r2SCAN ΔSCF on r2SCAN+rVV10 geometries predicts that an N atom (in C12H33N4Ti; bonded to 2 C and Ti; N-C 1.45 to 1.46 Å, N-Ti 1.90 Å; one of 2 alike) of reacted Ti(NEtMe)4 (turned into C12H33N4Ti (with H from the slab, on O)) on α-cristobalite SiO2(101) surface with 4.9 single silanol groups per nm² (adsorbed at an areal density of 0.61/nm²) (remark: its lab check passed, but had no case like this; other products may be lower) has a core-level N 1s binding energy (from the vacuum level of the adsorbate-free surface, calibrated to one measured line) of 402.93 eV.

optB88-vdW//r2SCAN+rVV10 predicts that the reaction nPrCOOH → C4H7O2* + H* (by O-H scission, with the H going to the surface's N; nPrCOOH = butanoic acid) on bare TiN(100) (1.16 nm² cell) (remark: not checked against measurements) has a reaction energy (from the separated reactants to the adsorbed products) of -1.78 eV.

r2SCAN on r2SCAN+rVV10 geometries gives an N atom (bonded to 3 H, and to Al of the surface) of intact adsorbed NH3 on bare Al(111) slab (adsorbed at an areal density of 0.91/nm²) a Bader charge of N (ground state) of -1.42 e, a Bader charge of N (with the core hole, counting its charge) of -1.52 e and an adsorbate's gain of Bader electrons with the core hole (which overstates the charge transfer) of 0.57.

HSE06 (relaxed in HSE06) gives O-vacancy defect in a-InGaZnO4 cooled at 3 K ps⁻¹ (168-atom model no. 5) (remark: a learned potential made the glass; not checked against measurements) a long-range migration barrier from the deepest site (charge +2) of 1.57 eV.

detailed balance with unit sticking on optB88-vdW//rev-vdW-DF2 predicts that CH3C(NH)NH2/Co(0001) (remark: the same calculation in rev-vdW-DF2 missed its lab check on binding energies) has a log10 of the desorption rate constant in s⁻¹ (200 °C) of 3.7, a log10 of the desorption rate constant in s⁻¹ (300 °C) of 6.3 and a log10 of the desorption rate constant in s⁻¹ (400 °C) of 8.1.

LAK + Boltzmann transport with a constant mean free path predicts that YNiGe3 [Cmmm] (r2SCAN structure, axes a < c < b) (remark: the same calculation in r2SCAN missed its lab check; a component's sign depends on the scattering that is assumed; so anisotropic that a polycrystal's value can lie far from the mean) has an ordinary weak-field Hall coefficient at 295 K (negative if electron-like) (field along a) of -0.537 ×10⁻¹⁰ m³/C, an ordinary weak-field Hall coefficient at 295 K (negative if electron-like) (field along b) of 5.07 ×10⁻¹⁰ m³/C, an ordinary weak-field Hall coefficient at 295 K (negative if electron-like) (field along c) of -3.37 ×10⁻¹⁰ m³/C and an ordinary weak-field Hall coefficient at 295 K (negative if electron-like) (averaged over directions) of 0.386 ×10⁻¹⁰ m³/C.

PBE0-D3(BJ)//ωB97X-D3(BJ) gives the removal of one hydrogen atom from an isolated GeHBr3 molecule to leave GeBr3 (remark: not checked against measurements) a bond dissociation energy at 0 K of 2.99 eV.

scalar-relativistic r2SCAN gives an isolated Xe⁰–Pb⁰ atom pair (different orbitals for different spins, lowest state found) a net number of unpaired spins (1.6 Å apart) of 2, a net number of unpaired spins (1.8 Å apart) of 2, a net number of unpaired spins (2 Å apart) of 2, a net number of unpaired spins (2.2 Å apart) of 2, a net number of unpaired spins (2.4 Å apart) of 2 and a net number of unpaired spins (2.6 Å apart) of 2.